Calculated properties

compound	space group	case	functional	remark	formation enthalpy [eV]
TiSi3O8	P2/m	neutral Si vacancy (VSi) (site 1 of 2), 48-atom cell, from the pure elements	GGA-PBEsol	-	14.3
Ti3CN2	I4/mmm	neutral N vacancy, 30-atom cell, from the pure elements	SevenNet-l3i5 (machine-learned potential)	-	2.8
Al4PAs3	Amm2	neutral As vacancy (VAs) (site 2 of 2), 32-atom cell, from the pure elements	GGA-PBEsol	-	3.8
Ga3InP3As	P1	neutral Ga vacancy (VGa) (site 3 of 3), 32-atom cell, from the pure elements	r²SCAN	-	4.6
VHfN2	P-6m2	neutral H in an interstitial position (H(i)), 32-atom cell, from the pure elements	MACE-MPA-0 (machine-learned potential)	-	0.0
lithium metaborate	P21/c	neutral O vacancy (VO) (4-fold site), 32-atom cell, from the pure elements	r²SCAN	doubtful: it includes the strain energy of another functional's geometry	6.8
Ba2Sr2MoRuO8	Amm2	neutral Ba vacancy (site 1 of 2), 28-atom cell, from the pure elements	r²SCAN	doubtful: it includes the strain energy of another functional's geometry	5.1
AlInPAs	R3m	neutral Al vacancy (VAl), under -1.5% of biaxial strain in the (0001) plane (on the ordered crystal's own axes), 28-atom cell, from the pure elements	GGA-PBEsol	-	2.5
chromic fluoride	R-3c	neutral Cr self-interstitial (Cr(i)), 32-atom cell, Cr-rich	GGA-PBEsol	-	3.3
SiGe	P1	neutral H in an interstitial position (H(i)), 32-atom cell, Si-rich	PET-OMAD-S (machine-learned potential)	-	1.1
NbZr3Hf2N6	P2/m	neutral O in an interstitial position (O(i)), 24-atom cell, from the pure elements	GGA-PBEsol	-	-0.1
Hg2SSe	P-4m2	neutral Se-on-S antisite, 32-atom cell, from the pure elements	PET-OMAD-S (machine-learned potential)	-	0.0
Hg4ZnTe5	Cm	neutral Hg vacancy (site 3 of 4), 30-atom cell, from the pure elements	PBEsol+D3(BJ)	doubtful: it includes the strain energy of another functional's geometry	2.1
cubic cesium hexabromostannate(IV)	-	neutral Cs vacancy (VCs), 36-atom cell, from the pure elements	PET-OMat-S (machine-learned potential)	-	4.5
SnTaSe4	P-3m1	neutral Sn vacancy (VSn), 24-atom cell, from the pure elements	PET-OMAD-S (machine-learned potential)	doubtful: it includes the strain energy of another functional's geometry	3.8
hafnium zirconate	I41/a	neutral Hf vacancy (VHf), 24-atom cell, from the pure elements	vdW-DF-cx	doubtful: it includes the strain energy of another functional's geometry	17.4